Calculated properties

1. PbCdSnS3 (P3m1), neutral Cd-on-Sn antisite, 24-atom cell: HISS+SOC computed widest gap near the Fermi level 0.839 eV, computed gap between filled and empty levels 0.839 eV